Calculated properties

Task: estimate the mBJ result for CS2 (P42/mnm) (at 2 GPa) (remark: doubtful).
Answer: hole effective mass (harmonic mean over directions) 0.901 m_e

Task: estimate the PBEsol result for cubic Cr (Im-3m) (+4.5% shear strain between [001] and [110]).
Answer: D(E) averaged from about 0.2 eV below to about 0.2 eV above E<sub>F</sub> 0.700 states/eV per atom, mean magnitude of the group velocity on the Fermi surface 5.312 10⁵ m/s, E(ε) − E(0) 7.296 meV atom⁻¹ and shearing stress (τ) 4.835 GPa

Q: What does PBEsol give for Sn2SeSO10 (C2) (under an applied pressure of 6 GPa)?
A: The volume is 13 Å^3/atom.

Q: What does GW (G0W0@PBE) give for Ge7Si (P-4m2) (-2.4% biaxial strain in the (001) plane, other dimensions held)?
A: The calculated electronic band gap is 0.7 eV.